Calculated properties

(Gd, Ta) co-doped monoclinic ZrO2 (P21/c) with 12.5% Gd and 12.5% Ta on the cation sites, stress-free, one quasi-random Zr24Gd4Ta4O64 cell by r²SCAN+rVV10 (remark: not checked against measurements) → mean optical permittivity 4.92
monatomic N adsorbed on the (100) face of silicon (2×1 reconstruction, one OH and one H per surface dimer, every OH along the same edge of the dimer row), coverage 0.85 per nm² by HSE06-D3//r²SCAN+rVV10 (remark: not checked against measurements; the gap nearly closes, so it's sensitive to the cell and method; a bond of the surface opens) → adsorption energy (negative if bound) -4.77 eV, adsorption energy (against half a free N2 molecule) 0.14 eV
solid Ga2(C2H6NO)2(Me)4 (C2H6NO has SMILES CN(C)[O-]), molecular crystal, space group P21/c, 2 formula units per primitive cell by r²SCAN+rVV10//rev-vdW-DF2 (remark: the same calculation in rev-vdW-DF2 missed its lab check on differences between like compounds; melting and decomposition are ignored) → log10 of the vapor pressure in Pa (25 °C) -1.4, log10 of the vapor pressure in Pa (75 °C) 1.2, log10 of the vapor pressure in Pa (125 °C) 3.2, sublimation temperature at a vapor pressure of 1 Torr 370 K
a free-standing (110) film of 8 cation layers cut from monoclinic (P21/c) Hf0.5Zr0.5O2, Hf and Zr in alternate planes, with 4 H2O taken up on each face per 38 Å² cell by PBEsol on r²SCAN+rVV10 geometries (remark: the same calculation in r2SCAN+rVV10 missed its lab check) → surface energy (mean of both faces, relative to the crystal and free H2O at 0 K) -0.7 J/m2, energy change from the bare film (per H2O taken up, negative if favorable) -1.284 eV
a-SiO2 (4.1 OH/nm²), reaction [C11H19O2]* + HfCl4 → Cl* + [C11H19O2]HfCl3 at a full inhibitor layer of 2,2,6,6-tetramethyl-3,5-heptanedione (enol) (bound by Hthd + OH* → C11H19O2* + H2O; 1.4 per nm²), 1.45 nm² cell by r²SCAN+rVV10 (remark: not checked against measurements; an unconfirmed saddle; one patch of a glass that a learned potential made; the reference layer relaxed to a lower form; the slab has a lower form) → transition-state energy (relative to the separated reactants) 1.29 eV, activation barrier (from the adsorbed state) 2.31 eV
(Y_Hf, V_O) defect pair at the 180° domain wall parallel to (100) in the polar orthorhombic Pca2₁ phase of Hf0.5Zr0.5O2, with the tetragonal pattern reversed and the polar layers in register, cations ordered in planes that alternate along c, charge +1, defect at (0, 0, 0) and (-0.25, -0.25, 0.25) of the non-polar parent's cell, 3-fold O site, one defect per 51 Å² of wall by LDA on r²SCAN+rVV10 geometries (remark: not checked against measurements; uncorrected for its images' field, which can attract the wall) → size of its energy difference between the two domains 0.008 eV
clean RuAl(110) slab, Cl atom (in Cl4Mo; bonded to Mo, and to Al of the surface) of reacted MoCl5 (split into Cl4Mo (on Al and Ru) and Cl (on Al and Ru)), coverage 1.00 per nm² by r²SCAN on r²SCAN+rVV10 geometries (remark: other products may be lower) → Bader charge of Cl (ground state) -0.67 e, Bader charge of Cl (with the core hole, counting its charge) -0.08 e, adsorbate's gain of Bader electrons with the core hole (which overstates the charge transfer) 0.59
AlH2(C2H4) + H⁻ channel of DEA to gaseous AlH3(C2H4) by PBE0-D3(BJ)//ωB97X-D3(BJ) (remark: not checked against measurements) → thermochemical threshold energy at 0 K 2.02 eV
Pt(cyclo[C(CH2)CHCHCHCH]) adsorbed on Si-terminated PtSi(011) (axes b < a < c) by rev-vdW-DF2 (remark: this method missed its lab check) → formation energy (against Pt(s), CH4(g) and H2(g)) 5.04 eV
BNb5Si3 (space group P63/mcm), r2SCAN structure by PBEsol + Boltzmann transport with a constant mean free path (remark: not checked against measurements) → transverse orbital magnetoresistance Δρ/ρ (averaged over three axes, with field times mean free path at 100 T nm) 4.7 %, transverse orbital magnetoresistance Δρ/ρ (averaged over three axes, with field times mean free path at 1000 T nm) 88 %, longitudinal orbital magnetoresistance Δρ/ρ (averaged over three axes, with field times mean free path at 100 T nm) 2.3 %, longitudinal orbital magnetoresistance Δρ/ρ (averaged over three axes, with field times mean free path at 1000 T nm) 30 %
the reaction CH2CHCH2* + O* → CH2CHCH* + OH* on Ir(211) by r²SCAN+rVV10//rev-vdW-DF2 (remark: the same calculation in rev-vdW-DF2 missed its lab check) → activation barrier from the separately adsorbed reactants 1.88 eV
Si(001)-2x1:Cl containing one P atom in the subsurface position right below the reaction site, reaction SiH4(g) + Cl* → H* + SiH3Cl(g) (exchange with a surface group; the two bonds swap partners) at a surface Si atom, 2.36 nm² cell by r²SCAN+rVV10 (remark: not checked against measurements; includes a rearrangement after desorption) → overall barrier (largest rise from any state to a later one, desorption included) 1.54 eV
magnesium- and germanium-codoped wurtzite AlN, with 12.5% and 12.5% of cation sites occupied, respectively, stress-free, one quasi-random Al36Mg6Ge6N48 cell, single domain by PBEsol (remark: not checked against measurements) → elastic constant C11 343 GPa, elastic constant C12 127 GPa, elastic constant C13 100 GPa, elastic constant C33 322 GPa, elastic constant C44 100 GPa
CoGe3La (space group I4mm), r2SCAN structure by PBEsol → product ρλ of resistivity and mean free path (constant mean free path, along a) 21.9 ×10⁻¹⁶ Ω m², product ρλ of resistivity and mean free path (constant mean free path, along c) 18.3 ×10⁻¹⁶ Ω m², product ρλ of resistivity and mean free path (constant mean free path, from the conductivity's mean over directions) 20.5 ×10⁻¹⁶ Ω m²
phosphosilicate glass (PSG) with P:Si = 1:8 (Si32P4O74 model), reaction P-O + H2O → P-OH + H-O of one molecule with one P-O bond, mean over 3 typical bonds by r²SCAN on r²SCAN+rVV10 geometries (remark: barely checked against measurements; the glass is a bond-switching model; probably about 0.2 eV too low, to judge by coupled cluster on molecules; the H passes by way of another atom; at some sites a higher saddle may lie on the way; at some sites it includes the molecule's move from another atom, where it may react more easily) → activation barrier (from the molecule's lowest state beside the bond) 1.76 eV
the gas-phase dissociation GaMe2(NC4H8) → GaMe2 + NC4H8, ligand: pyrrolidino by PBE0-D3(BJ)//ωB97X-D3(BJ) (remark: not checked against measurements) → bond dissociation energy at 0 K 3.21 eV